We ran DFT (r2SCAN) on the (100) surface of Ru2Nb3O10 [Pna21] and found that its surface energy is 1.38 J/m2.
We ran DFT (r2SCAN) on Hf8PdZn2Tl2 [I4/mmm] and found that its magnetic moment per atom is 0.00 μB per atom.
When the (10-11) face of rhombohedral Ni4Al3Ge (nickel aluminum germanide) [No. 146] (slab: large) is calculated with the study of adsorption in BEEF-vdW (on RPBE's structures), the BEEF-vdW ensemble spread of the Cl* binding energy is 0.13 eV, the BEEF-vdW ensemble standard deviation of the OH adsorption energy is 0.20 eV and the BEEF-vdW error estimate for the adsorption energy of Cl relative to that of OH is 0.10 eV.
We ran DFT (PBEsol) on hexagonal CaZnGe (calcium zinc germanide) [No. 194] and found that its modulus of elasticity in shear is 43 GPa and its modulus of elasticity is 103 GPa.